Simulation summary

MgRuNiGa in No. 47, neutral Ru-on-Mg antisite, 32-atom cell by r2SCAN+rVV10 => density of states within about 0.4 eV of the Fermi energy 0.419 states/eV per atom, spin polarization near E$_F$ -2.91 %, net μ$_{spin}$ per cell 2.509 μ_B, maximum local spin moment 1.487 μ_B
Fe$_{11}$Si$_5$ in No. 221, Sn-on-Fe substitution (next to 8 Fe), 4.55% Sn by optB88-vdW => density of states within about 0.4 eV of the Fermi energy 0.690 states/eV per atom, spin polarization near E$_F$ 36.45 %, net μ$_{spin}$ per cell 20.24 μ_B, maximum local spin moment 2.543 μ_B
Ti$_4$SnN$_2$O in No. 187, neutral Ti vacancy (3-fold site), 32-atom cell by HSE06 => density of states within about 0.4 eV of the Fermi energy 0.378 states/eV per atom
iron monosilicide (FeSi) in No. 221, vanadium-on-Si substitution, 1 in 16 by SOGGA (remark: doubtful: the average over energy may be far from the value at the Fermi level itself, and can even change the other way) => density of states within about 0.4 eV of the Fermi energy 0.678 states/eV per atom